Simulation summary

Formula & Space group & Case & Method & Result \\
\hline
cubic HfPd$_{7}$ & #225 & at 4.5 GPa & OFR2 & density of states within about 0.2 eV of the Fermi level 0.871 states/eV per atom \\
cubic NiW & #221 & - & PBEsol+SOC & density of states within about 0.2 eV of the Fermi level 1.351 states/eV per atom \\
Mg3AuAg2 & P4/mmm & - & DFT-PBEsol & density of states within about 0.2 eV of the Fermi level 0.289 states/eV per atom \\
orthorhombic SrIn & #63 & - & DFT (LDA) & density of states within about 0.2 eV of the Fermi level 0.585 states/eV per atom; mean Fermi velocity 4.754 10⁵ m/s \\
CsCl-type indium(II) telluride & - & - & DFT (LDA) & density of states within about 0.2 eV of the Fermi level 0.650 states/eV per atom; mean Fermi velocity 7.844 10⁵ m/s \\
orthorhombic Ru$_{4}$Co$_{2}$PdNi & #38 & - & DFT (LDA) & density of states within about 0.2 eV of the Fermi level 1.419 states/eV per atom; spin polarisation near the Fermi level -3.08 %; largest spin moment on one atom 1.077 μB \\
TiNbPt3Al3 & Pmm2 & - & DFT-HSE06 & density of states within about 0.2 eV of the Fermi level 0.357 states/eV per atom \\
A15 Mo$_{3}$Sn & - & - & WC & density of states within about 0.2 eV of the Fermi level 0.571 states/eV per atom \\
monoclinic SnPt$_{2}$STe$_{4}$Se & #8 & +3% shear strain between [001] and [010] & rVV10 & density of states within about 0.2 eV of the Fermi level 0.309 states/eV per atom; energy relative to the unstrained cell 1.055 meV/atom; shear stress 0.421 GPa \\
AuAlTeSe & P4mm & at 8 GPa & DFT-r2SCAN & density of states within about 0.2 eV of the Fermi level 0.208 states/eV per atom \\
rhombohedral Sc$_{2}$BiS & #166 & - & r²SCAN+SOC & density of states within about 0.2 eV of the Fermi level 0.518 states/eV per atom \\
tetragonal ordered Hf$_{0.5}$Zr$_{0.5}$SnAs & #99 & - & DFT (LDA) & density of states within about 0.2 eV of the Fermi level 0.440 states/eV per atom \\